compound	system	method	remark	result
a free-standing (101) film of 3 cation layers cut from tetragonal (P42/nmc) HfO2	indexed on a 3.6 × 3.6 × 5.2 Å cell, with 4 × (O replaced by 2 F) on each face per 45 Å² cell	r2SCAN+rVV10	not checked against measurements; it may have no barrier to the lower form; only metastable	ECoN in cation layer 1 from the surface (mean of both sides) 6.5; ECoN in cation layer 2 from the surface (mean of both sides) 7.2
a free-standing (001) film of 8 cation layers cut from tetragonal (P42/nmc) ZrO2	indexed on a 3.6 × 3.6 × 5.2 Å cell, with 2 H2O taken up on each face per 26 Å² cell	r2SCAN+rVV10	not checked against measurements; it may have no barrier to the lower form; only metastable	ECoN in cation layer 1 from the surface (mean of both sides) 7.5; ECoN in cation layer 2 from the surface (mean of both sides) 6.9; ECoN in cation layer 3 from the surface (mean of both sides) 7.1; ECoN in cation layer 4 from the surface (mean of both sides) 6.9
unsupported 8-cation-layer (011) slab cleaved from ferroelectric o-Hf0.5Zr0.5O2 (Pca21)	polar axis c, Hf and Zr in alternate planes, with 1 × (O²⁻ added on the positive face and O²⁻ taken off on the negative face) per 37 Å² cell	r2SCAN+rVV10	not checked against measurements; it may have no barrier to the lower form; only metastable	effective coordination number (ECoN) of cation layer 1 from the positive polar face 4.4; effective coordination number (ECoN) of cation layer 2 from the positive polar face 6.0; effective coordination number (ECoN) of cation layer 3 from the positive polar face 7.1; effective coordination number (ECoN) of cation layer 4 from the positive polar face 7.1; effective coordination number (ECoN) of cation layer 5 from the positive polar face 7.0; effective coordination number (ECoN) of cation layer 6 from the positive polar face 6.3